{"compound": "ZnGa4Bi", "space_group": "C2/m", "method": "r2SCAN", "plasma frequency [eV]": 3.20, "rms Fermi velocity [×10⁵ m/s]": 6.64, "resistivity times mean free path [×10⁻¹⁶ Ω m²]": 34.7, "lowest plasma frequency [eV]": 2.51, "highest plasma frequency [eV]": 3.54, "resistivity times mean free path along best axis [×10⁻¹⁶ Ω m²]": 27.4}
{"compound": "Ti4In3", "space_group": "No. 176", "method": "r2SCAN", "electrons per atom (filled shells, Ti 3d)": 2.9, "band centre from the Fermi level (filled shells, Ti 3d) [eV]": -1.12, "electrons per atom (filled shells, In 5s)": 1.1, "band centre from the Fermi level (filled shells, In 5s) [eV]": -6.06, "electrons per atom (filled shells, In 5p)": 2.4, "band centre from the Fermi level (filled shells, In 5p) [eV]": -2.93}
{"compound": "YCuAgAl", "space_group": "No. 216", "method": "r2SCAN", "mean Bader charge (Y) [e]": 1.61, "mean Bader charge (Cu) [e]": -0.85, "mean Bader charge (Ag) [e]": -1.12, "mean Bader charge (Al) [e]": 0.37}
{"compound": "BaCdSb2", "space_group": "I4/mmm", "method": "r2SCAN+rVV10", "volume [Å³ per atom]": 32}
{"compound": "Hf2MnAg", "space_group": "No. 123", "method": "r2SCAN", "states at Fermi level with spin-orbit coupling [per eV per atom]": 0.61}
{"compound": "Ba2ZnGa4Si3", "space_group": "No. 115", "method": "r2SCAN", "electrons per atom (filled shells, Ga 4p)": 2.4, "band centre from the Fermi level (filled shells, Ga 4p) [eV]": -3.72, "electrons per atom (filled shells, Si 3p)": 3.0, "band centre from the Fermi level (filled shells, Si 3p) [eV]": -3.53}
{"compound": "Gd3Y13O24", "space_group": "No. 1", "method": "r2SCAN", "mean Bader basin volume (Gd) [Å³]": 15.2, "mean Bader basin volume (Y) [Å³]": 13.0, "mean Bader basin volume (O) [Å³]": 16.2}
{"compound": "Ca2MgSn", "space_group": "No. 123", "method": "r2SCAN", "quadrupole coupling size (Mg) [MHz]": 6.05, "highest NQR line (Mg) [MHz]": 1.81, "field gradient Vzz (Sn) [×10²¹ V/m²]": -3.70, "field gradient's asymmetry (Sn)": 0.00}
{"compound": "La2Pd4Zn5", "space_group": "No. 69", "method": "r2SCAN", "unscreened plasma energy of free electrons [eV]": 3.26, "least unscreened plasma energy over polarisations [eV]": 2.93, "lowest plasmon [eV]": 10.50, "plasmonic quality −ε1/ε2 at 633 nm": 0.44, "sunlight absorbed by an opaque piece [%]": 39, "daylight through a 10 nm film [%]": 34}
{"compound": "RhIrZnIn", "space_group": "No. 216", "method": "r2SCAN", "unscreened plasma energy of free electrons [eV]": 6.03, "lowest plasmon [eV]": 17.80, "sunlight absorbed by an opaque piece [%]": 42, "daylight through a 10 nm film [%]": 26, "mean interband ε2 from 800 to 2500 nm": 16}
{"compound": "ScRuRhSi2", "space_group": "No. 119", "method": "r2SCAN", "field gradient Vzz (Sc) [×10²¹ V/m²]": -2.82, "field gradient's asymmetry (Sc)": 0.00, "quadrupole coupling size (Sc) [MHz]": 15.0, "highest NQR line (Sc) [MHz]": 3.21, "field gradient Vzz (Ru) [×10²¹ V/m²]": 2.60, "field gradient's asymmetry (Ru)": 0.00}
{"compound": "Y6Te3Se2S", "space_group": "C2/m", "method": "r2SCAN+rVV10", "plasma frequency [eV]": 2.54, "rms Fermi velocity [×10⁵ m/s]": 4.56, "resistivity times mean free path [×10⁻¹⁶ Ω m²]": 37.8, "lowest plasma frequency [eV]": 1.35, "highest plasma frequency [eV]": 3.12, "resistivity times mean free path along best axis [×10⁻¹⁶ Ω m²]": 26.3}
{"compound": "CaNbVIr2", "space_group": "No. 119", "method": "r2SCAN", "formation energy [eV per atom]": -0.5}
{"compound": "Sr2AuZn2", "space_group": "No. 12", "method": "r2SCAN", "resistivity times mean free path along worst axis [×10⁻¹⁶ Ω m²]": 37.7}
{"compound": "C18H15Cl3O2", "space_group": "P-1", "method": "r2SCAN+rVV10", "volume [Å³ per atom]": 11}
{"compound": "BaSrAl2Ge2", "space_group": "No. 164", "method": "r2SCAN", "volume [Å³ per atom]": 27}
{"compound": "K4AcPu3O12", "space_group": "No. 139", "method": "r2SCAN shifted to the HSE06 gap", "refractive index at 589 nm (across c)": 2.23, "refractive index at 589 nm (along c)": 2.24}
{"compound": "BaCaGe", "space_group": "No. 62", "method": "GW (G0W0@r2SCAN)", "calculated band gap [eV]": 0.8}
{"compound": "Y6Mn2Ga", "space_group": "No. 71", "method": "r2SCAN", "states at the Fermi level [per eV per atom]": 0.80}
{"compound": "Rb2Pt3USe6", "space_group": "No. 69", "method": "r2SCAN+rVV10", "bulk over shear modulus": 2.41, "longitudinal sound speed [km/s]": 2.42, "transverse sound speed [km/s]": 1.25, "mean sound speed [km/s]": 1.40, "Debye temperature [K]": 139, "minimum lattice thermal conductivity [W/(m K)]": 0.30}
{"compound": "ZrTa2Nb6", "space_group": "No. 12", "method": "r2SCAN", "mean Bader charge (Zr) [e]": 0.91, "mean Bader charge (Ta) [e]": -0.30, "mean Bader charge (Nb) [e]": -0.05}
{"compound": "Y3Rh2Sn3", "space_group": "No. 189", "method": "r2SCAN", "absorption of a small sphere in water (400 to 700 nm) [μm²/μm³]": 18, "absorption of a small sphere in water (700 to 1350 nm) [μm²/μm³]": 4.9}
{"compound": "BaCuAlP2", "space_group": "Cmme", "method": "r2SCAN", "field gradient Vzz (Ba) [×10²¹ V/m²]": -1.81, "field gradient's asymmetry (Ba)": 0.46, "quadrupole coupling size (Ba) [MHz]": 10.3, "highest NQR line (Ba) [MHz]": 5.33, "field gradient Vzz (Cu) [×10²¹ V/m²]": -11.2, "field gradient's asymmetry (Cu)": 0.49}
{"compound": "Na3PaNp3S8", "space_group": "R-3m", "method": "r2SCAN", "magnetisation [T]": 0.39}